Calculated properties

Calculations on PbSnBr4 (P2/m, no. 10) with r2SCAN+rVV10 yield an in-plane electron mass of 0.33 m₀, a DOS effective mass md* of the conduction band of 0.49 m₀, a conduction band effective density of states Nc at 300 K of 8.7e+18 cm^-3, an E_CB2 − E_CB1 of 0.95 eV, a hole effective mass of 1.3 m₀ and an in-plane hole mass of 1.2 m₀.

With r²SCAN, we obtain for Sc4RuPt3 (P4/mmm, no. 123) a R at λ = 450 nm of 33 %, a R at λ = 550 nm of 44 %, a R at λ = 633 nm of 60 % and a R at λ = 650 nm of 63 %.

With r²SCAN, we obtain for La2NiCuCd4 (Amm2, no. 38) a NN La–Ni separation of 2.64 angstrom, a NN Cu–Cd separation of 2.73 angstrom, a NN Ni–Cd separation of 2.77 angstrom and a NN La–Cu separation of 2.86 angstrom.

With r2SCAN+rVV10, we obtain for Cd4MnS5 (R3m, no. 160) a net magnetic moment μ of 0.0 μB/atom.

Calculations on CaFeO3 (Pnma, no. 62) with HSE06 yield a computed energy gap for one spin direction of 2.51 eV.

With r²SCAN, we obtain for Sr2Rh3AgSn4 (P-4m2, no. 115) a NN Rh–Sn separation of 2.61 angstrom, a NN Ag–Sn separation of 2.71 angstrom and a NN Sr–Rh separation of 3.50 angstrom.

Calculations on SnVSe2 (P63/mmc) with r²SCAN yield an electric field gradient Vzz at Se of 3.46 ×10²¹ V/m² and a ηQ(Se) of 0.35.

Calculations on CrTi2(PO4)3 (C2/c) with r2SCAN+U yield an absolute value of the nuclear quadrupole coupling constant of titanium of 27.4 MHz and a highest pure quadrupole resonance frequency of titanium of 5.81 MHz.

Calculations on CsNaSb (I4/mmm, no. 139) with r2SCAN+rVV10 yield a shortest Sb–Sb bond length of 3.03 angstrom, a NN Na–Sb separation of 3.13 angstrom and a NN Cs–Sb separation of 3.70 angstrom.

Calculations on Ge7Si9 (P1, no. 1) with r2SCAN shifted to the HSE06 gap yield a real part of the refractive index at 589 nm with the electric field 39° off the b axis of 4.10, a n (λ = 589 nm, E at 26° to c) of 4.11 and a refractive index n at 17° from [100] (λ = 589 nm) of 4.11.

With r²SCAN, we obtain for Rh4PtB2 (Ima2, no. 46) a mean Bader charge on rhodium atoms of -0.05 e, a mean Bader charge on platinum atoms of -0.40 e and a mean Bader charge on boron atoms of 0.30 e.

Calculations on NaGdCr2O8 (I-4m2) with r²SCAN yield a volume magnetization μ0M of 0.50 T.

With r²SCAN, we obtain for SrMgGa (P4/nmm) a volume per atom of 28 Å³ per atom.

Calculations on TaCoSi (Pnma, no. 62) with r²SCAN yield an E_form of -0.7 eV atom⁻¹.

Calculations on CaCuP (P6_3/mmc, no. 194) with r²SCAN yield a Drude plasma energy ħΩ_p of 0.50 eV, a vF,rms of 2.38 ×10⁵ m/s, a ρ0λ product of 563 ×10⁻¹⁶ Ω m², a min. plasma freq. of 0.31 eV, a max. plasma freq. of 0.57 eV and an electrical resistivity times electron mean free path (ρ·λ) for transport along the best axis of 458 ×10⁻¹⁶ Ω m².

With r2SCAN+rVV10, we obtain for Na2H4TeO6 (C2/c) a 46 component of the elastic stiffness tensor in Voigt notation of -1.2 GPa.

With r²SCAN, we obtain for La5Mg4Al (P4/mmm, no. 123) a Drude plasma energy ħΩ_p of 2.37 eV, a vF,rms of 2.98 ×10⁵ m/s, a ρ0λ product of 29.0 ×10⁻¹⁶ Ω m², a min. plasma freq. of 1.44 eV, a max. plasma freq. of 2.72 eV and an electrical resistivity times electron mean free path (ρ·λ) for transport along the best axis of 22.4 ×10⁻¹⁶ Ω m².

With r²SCAN, we obtain for FrAgF6 (R-3m, no. 166) a NN Ag–F separation of 1.89 angstrom and a NN Fr–F separation of 3.12 angstrom.

Calculations on Ag4Se2F (Cmcm, no. 63) with r²SCAN yield a R at λ = 450 nm of 26 %, a R at λ = 550 nm of 21 %, a R at λ = 633 nm of 22 % and a R at λ = 650 nm of 26 %.

Calculations on NiCu2Al3 (P4/mmm) with r²SCAN yield a worst-axis ρ0λ of 13.7 ×10⁻¹⁶ Ω m².

With r²SCAN, we obtain for Cu2Si (Cmmm, no. 65) a shortest Cu–Cu bond length of 2.52 angstrom and a NN Cu–Si separation of 2.53 angstrom.

With r²SCAN, we obtain for MgPt4Ga2Al (R-3m, no. 166) a volume per atom of 15 Å³ per atom.

Calculations on RTA (RbTiO(AsO4)) with r2SCAN shifted to the HSE06 gap yield a RI at 589 nm (along a) of 1.87, a n (E ∥ b, λ = 589 nm) of 1.86 and a refractive index along the c axis at 589 nm of 1.93. In experiments on it, the refractive index is 1.804 (orthorhombic, single crystal, at 1064 nm, least principal value) and the refractive index is 1.9643 (single crystal, at 486.13 nm, greatest principal value, 293 K).

Calculations on Cs2CdGeS4 (Fddd, no. 70) with r2SCAN+rVV10 yield an energy offset between the first and second valence bands of 0.06 eV.